| Compound | Symmetry | Theory | Heat of formation [eV per atom] |
|---|---|---|---|
| ScWFe | Imma | r²SCAN | 0.05 |